{"formula": "ZrSnO4", "sg": "#65", "xc": "Boltzmann equation in r2SCAN", "ratio of coherence conductivity κ_c to total lattice thermal conductivity κ_L at room temperature (BTE with the r2SCAN functional) [%]": 1.23, "max-to-min anisotropy ratio of the phonon thermal conductivity at room temperature from r²SCAN BTE calculations": 1.62, "smallest principal value of the lattice thermal conductivity tensor at room temperature from the Boltzmann transport equation with r²SCAN [W/m·K]": 24.24, "mean relative spectral width of the phonon modes at room temperature from Boltzmann transport theory at the r²SCAN level [%]": 1.27, "direction-averaged lattice contribution to the thermal conductivity at room temperature from Boltzmann transport theory at the r2SCAN level [W/m·K]": 29.76}
{"formula": "Sc2MoO6", "sg": "P42/mnm", "xc": "Boltzmann equation in r2SCAN", "ratio of coherence conductivity κ_c to total lattice thermal conductivity κ_L at room temperature (BTE with the r2SCAN functional) [%]": 11.56, "max-to-min anisotropy ratio of the phonon thermal conductivity at room temperature from r²SCAN BTE calculations": 1.04, "smallest principal value of the lattice thermal conductivity tensor at room temperature from the Boltzmann transport equation with r²SCAN [W/m·K]": 6.97, "average frequency-normalised phonon broadening at room temperature at the r2SCAN level [%]": 3.9, "lattice thermal conductivity (κ_xx + κ_yy + κ_zz)/3 at room temperature in r2SCAN [W/m·K]": 7.05}
{"formula": "In2Se2S", "sg": "#109", "xc": "Boltzmann equation in r2SCAN", "ratio of coherence conductivity κ_c to total lattice thermal conductivity κ_L at room temperature (BTE with the r2SCAN functional) [%]": 8.33, "max-to-min anisotropy ratio of the phonon thermal conductivity at room temperature from r²SCAN BTE calculations": 1.14, "smallest principal value of the lattice thermal conductivity tensor at room temperature from the Boltzmann transport equation with r²SCAN [W/m·K]": 1.23, "mean relative spectral width of the phonon modes at room temperature from Boltzmann transport theory at the r²SCAN level [%]": 5.57, "lattice thermal conductivity (κ_xx + κ_yy + κ_zz)/3 at room temperature in r2SCAN [W/m·K]": 1.34}
{"formula": "SrBi2O4", "sg": "#12", "xc": "Boltzmann equation in r2SCAN+rVV10", "ratio of coherence conductivity κ_c to total lattice thermal conductivity κ_L at room temperature (BTE with the r2SCAN functional) [%]": 12.57, "max-to-min anisotropy ratio of the phonon thermal conductivity at room temperature from r²SCAN BTE calculations": 5.51, "lowest directional κ_L at room temperature (r2SCAN+vdW) [W/m·K]": 0.90, "mean relative phonon linewidth at room temperature (dispersion-corrected r2SCAN) [%]": 4.3, "direction-averaged lattice contribution to the thermal conductivity at room temperature from Boltzmann transport theory at the r2SCAN level [W/m·K]": 2.48}
{"formula": "Ca2CdAs2", "sg": "#36", "xc": "Boltzmann equation in r2SCAN", "ratio of coherence conductivity κ_c to total lattice thermal conductivity κ_L at room temperature (BTE with the r2SCAN functional) [%]": 8.00, "max-to-min anisotropy ratio of the phonon thermal conductivity at room temperature from r²SCAN BTE calculations": 1.65, "smallest principal value of the lattice thermal conductivity tensor at room temperature from the Boltzmann transport equation with r²SCAN [W/m·K]": 1.51, "mean relative spectral width of the phonon modes at room temperature from Boltzmann transport theory at the r²SCAN level [%]": 2.20, "direction-averaged lattice contribution to the thermal conductivity at room temperature from Boltzmann transport theory at the r2SCAN level [W/m·K]": 1.91, "isotropically averaged lattice contribution to the thermal conductivity for a crystallite size of 20 nm at room temperature (DFT, r2SCAN) [W/m·K]": 0.9}
{"formula": "PbGeTe2", "sg": "#6", "xc": "Boltzmann equation in r2SCAN+rVV10", "ratio of coherence conductivity κ_c to total lattice thermal conductivity κ_L at room temperature (BTE with the r2SCAN functional) [%]": 4.36, "max-to-min anisotropy ratio of the phonon thermal conductivity at room temperature from r²SCAN BTE calculations": 1.68, "smallest principal value of the lattice thermal conductivity tensor at room temperature from the Boltzmann transport equation with r²SCAN [W/m·K]": 1.34, "mean relative spectral width of the phonon modes at room temperature from Boltzmann transport theory at the r²SCAN level [%]": 3.07, "average lattice thermal conductivity at room temperature (r2SCAN+rVV10) [W/m·K]": 1.75}
{"formula": "MgZnSnO4", "sg": "#74", "xc": "Boltzmann equation in r2SCAN", "ratio of coherence conductivity κ_c to total lattice thermal conductivity κ_L at room temperature (BTE with the r2SCAN functional) [%]": 1.63, "max-to-min anisotropy ratio of the phonon thermal conductivity at room temperature from r²SCAN BTE calculations": 1.38, "smallest principal value of the lattice thermal conductivity tensor at room temperature from the Boltzmann transport equation with r²SCAN [W/m·K]": 17.37, "mean relative spectral width of the phonon modes at room temperature from Boltzmann transport theory at the r²SCAN level [%]": 1.18, "direction-averaged lattice contribution to the thermal conductivity at room temperature from Boltzmann transport theory at the r2SCAN level [W/m·K]": 20.04, "isotropically averaged lattice contribution to the thermal conductivity for a crystallite size of 20 nm at room temperature (DFT, r2SCAN) [W/m·K]": 4.72}
{"formula": "ZrSnSe4", "sg": "Imm2", "xc": "Boltzmann equation in r2SCAN+rVV10", "ratio of coherence conductivity κ_c to total lattice thermal conductivity κ_L at room temperature (BTE with the r2SCAN functional) [%]": 3.14, "max-to-min anisotropy ratio of the phonon thermal conductivity at room temperature from r²SCAN BTE calculations": 6.12, "mean relative spectral width of the phonon modes at room temperature from Boltzmann transport theory at the r²SCAN level [%]": 3.15, "direction-averaged lattice contribution to the thermal conductivity at room temperature from Boltzmann transport theory at the r2SCAN level [W/m·K]": 3.09}
{"formula": "Sr2SnS4", "sg": "Ama2", "xc": "Boltzmann equation in r2SCAN", "ratio of coherence conductivity κ_c to total lattice thermal conductivity κ_L at room temperature (BTE with the r2SCAN functional) [%]": 35.05, "max-to-min anisotropy ratio of the phonon thermal conductivity at room temperature from r²SCAN BTE calculations": 1.28, "smallest principal value of the lattice thermal conductivity tensor at room temperature from the Boltzmann transport equation with r²SCAN [W/m·K]": 0.46, "mean relative spectral width of the phonon modes at room temperature from Boltzmann transport theory at the r²SCAN level [%]": 6.72, "lattice thermal conductivity (κ_xx + κ_yy + κ_zz)/3 at room temperature in r2SCAN [W/m·K]": 0.516}
{"formula": "Zn4SeS3", "sg": "#160", "xc": "Boltzmann equation in r2SCAN", "ratio of coherence conductivity κ_c to total lattice thermal conductivity κ_L at room temperature (BTE with the r2SCAN functional) [%]": 1.54, "max-to-min anisotropy ratio of the phonon thermal conductivity at room temperature from r²SCAN BTE calculations": 1.13, "smallest principal value of the lattice thermal conductivity tensor at room temperature from the Boltzmann transport equation with r²SCAN [W/m·K]": 17.17, "mean relative spectral width of the phonon modes at room temperature from Boltzmann transport theory at the r²SCAN level [%]": 1.69, "lattice thermal conductivity (κ_xx + κ_yy + κ_zz)/3 at room temperature in r2SCAN [W/m·K]": 18.7}
{"formula": "yttrium orthoborate", "sg": "#63", "xc": "Boltzmann equation in r2SCAN", "ratio of coherence conductivity κ_c to total lattice thermal conductivity κ_L at room temperature (BTE with the r2SCAN functional) [%]": 5.13, "max-to-min anisotropy ratio of the phonon thermal conductivity at room temperature from r²SCAN BTE calculations": 1.53, "smallest principal value of the lattice thermal conductivity tensor at room temperature from the Boltzmann transport equation with r²SCAN [W/m·K]": 6.48, "average frequency-normalised phonon broadening at room temperature at the r2SCAN level [%]": 1.6, "direction-averaged lattice contribution to the thermal conductivity at room temperature from Boltzmann transport theory at the r2SCAN level [W/m·K]": 7.86}
{"formula": "zincblende gallium monoarsenide", "sg": "#216", "xc": "Boltzmann equation in r2SCAN", "ratio of coherence conductivity κ_c to total lattice thermal conductivity κ_L at room temperature (BTE with the r2SCAN functional) [%]": 0.28, "max-to-min anisotropy ratio of the phonon thermal conductivity at room temperature from r²SCAN BTE calculations": 1.00, "smallest principal value of the lattice thermal conductivity tensor at room temperature from the Boltzmann transport equation with r²SCAN [W/m·K]": 44.31, "mean relative spectral width of the phonon modes at room temperature from Boltzmann transport theory at the r²SCAN level [%]": 0.47, "lattice thermal conductivity (κ_xx + κ_yy + κ_zz)/3 at room temperature in r2SCAN [W/m·K]": 44.3, "lab value": "thermal conductivity = 46 W/(m K) (typical value)"}
{"formula": "ZnInAsTe", "sg": "#160", "xc": "Boltzmann equation in r2SCAN+rVV10", "ratio of coherence conductivity κ_c to total lattice thermal conductivity κ_L at room temperature (BTE with the r2SCAN functional) [%]": 0.59, "max-to-min anisotropy ratio of the phonon thermal conductivity at room temperature from r²SCAN BTE calculations": 1.25, "smallest principal value of the lattice thermal conductivity tensor at room temperature from the Boltzmann transport equation with r²SCAN [W/m·K]": 10.54, "mean relative spectral width of the phonon modes at room temperature from Boltzmann transport theory at the r²SCAN level [%]": 1.57, "direction-averaged lattice contribution to the thermal conductivity at room temperature from Boltzmann transport theory at the r2SCAN level [W/m·K]": 12.31, "average lattice thermal conductivity at room temperature for a grain size of 20 nm (r2SCAN+rVV10) [W/m·K]": 2.53}
{"formula": "chalcopyrite lithium indium ditelluride", "xc": "Boltzmann equation in r2SCAN+rVV10", "ratio of coherence conductivity κ_c to total lattice thermal conductivity κ_L at room temperature (BTE with the r2SCAN functional) [%]": 1.54, "max-to-min anisotropy ratio of the phonon thermal conductivity at room temperature from r²SCAN BTE calculations": 1.33, "smallest principal value of the lattice thermal conductivity tensor at room temperature from the Boltzmann transport equation with r²SCAN [W/m·K]": 3.99, "mean relative spectral width of the phonon modes at room temperature from Boltzmann transport theory at the r²SCAN level [%]": 1.32, "average lattice thermal conductivity at room temperature (r2SCAN+rVV10) [W/m·K]": 4.43}
{"formula": "Sc3AuN", "sg": "#74", "xc": "Boltzmann equation in r2SCAN", "ratio of coherence conductivity κ_c to total lattice thermal conductivity κ_L at room temperature (BTE with the r2SCAN functional) [%]": 6.00, "mean relative spectral width of the phonon modes at room temperature from Boltzmann transport theory at the r²SCAN level [%]": 1.60}
{"formula": "Na2PdC2", "sg": "#164", "xc": "Boltzmann equation in r2SCAN+rVV10", "ratio of coherence conductivity κ_c to total lattice thermal conductivity κ_L at room temperature (BTE with the r2SCAN functional) [%]": 5.06, "max-to-min anisotropy ratio of the phonon thermal conductivity at room temperature from r²SCAN BTE calculations": 5.62, "smallest principal value of the lattice thermal conductivity tensor at room temperature from the Boltzmann transport equation with r²SCAN [W/m·K]": 2.17, "mean relative spectral width of the phonon modes at room temperature from Boltzmann transport theory at the r²SCAN level [%]": 4.45, "average lattice thermal conductivity at room temperature (r2SCAN+rVV10) [W/m·K]": 5.5}